Computed values

Task: estimate the HSE06 hybrid DFT result for ordered NiSn0.25Si0.75 in Cmm2, #35.
Answer: calculated band gap 0.0 eV

Task: estimate the GGA-PBEsol result for PbTe in Fm-3m, #225 (at the lattice parameters of InTe).
Answer: Poisson's ratio (Hill average) 0.303
As measured, unstrained PbTe (Fm-3m) has a Poisson's ratio of 0.28 (300 K, from measured sound speeds, ultrasonic pulse-echo).